First-principles data

Calculations on Zr2TaSiC4 (space group P3m1) with GGA-PBEsol (remark: without LO-TO splitting) yield an ω_max(Γ) of 753 1/cm.
Calculations on neutral antisite Ni on the Rh sublattice (Ni_Rh) (site 1 of 3) in tetragonal Rh5Ni2 (space group #139) (35-atom supercell, Ni-rich conditions) with SevenNet-l3i5 (machine-learned potential) yield a formation energy of 0.27 eV.
With optB86b-vdW, we obtain for orthorhombic Sr2GeO4(010) surface (space group #70) (10.4 Å thick film) an ionization potential of 5.34 eV.
With GGA-PBEsol, we obtain for Cd2Pb2PAs3 (space group C2) a formation energy of 0.09 eV atom⁻¹.
Calculations on a neutral Al interstitial (Al_i) in TiNiSi-type YPdAl (calculated in a cell of 24 atoms) with optB88-vdW yield an electronic density of states near the Fermi level (within about 0.4 eV) of 0.559 states/eV per atom.
With r²SCAN, we obtain for a Mn substitutional on Cr (Mn_Cr) (next to 8 Cr) in rhombohedral V3Cr4 (space group #148) (1 out of 16) an electronic density of states near the Fermi level (within about 0.4 eV) of 0.794 states/eV per atom.
With PET-OMat-S+D3(BJ) (machine-learned potential), we obtain for orthorhombic CsAlH2 (space group #63) a shear modulus (VRH average) of 8.18 GPa, a VRH-averaged elastic modulus E of 21.16 GPa, a Poisson's ratio νH in the Hill approximation of 0.294, a longitudinal wave velocity of the polycrystalline aggregate of 3.105 km s⁻¹, a polycrystalline transverse sound velocity of 1.677 km s⁻¹ and a ΘD (elastic) of 195.6 K.
Calculations on tetragonal V4CrMn3 (space group #123) with GAM (remark: doubtful: it includes the strain energy of another functional's geometry) yield a formation energy of -0.01 eV atom⁻¹.
With PET-OMAD-S (machine-learned potential), we obtain for Ta8CuN9 (space group R3m) (far pair) a binding energy Eb of the defect pair (negative for attraction) of -0.085 eV.
Calculations on the (10-11) surface of Sc6TeO12 (space group R-3) (11.8 Å film) with r²SCAN+D3(BJ)-ATM yield an ionization potential of 6.43 eV.
With PET-OMat-S (machine-learned potential), we obtain for an In substitutional on Mo (In_Mo) (site 3 of 3) in orthorhombic WMo3Se4Te4 (space group #25) (1 out of 6) (remark: doubtful: it includes the strain energy of another functional's geometry) a substitution energy of 3.13 eV.
Calculations on the (10-11) surface of RuPt2Al4 (space group R-3m) (10.8 Å film) with HSE12s+SOC (remark: doubtful: it includes the strain energy of another functional's geometry) yield a specific surface energy of 1.97 J m⁻².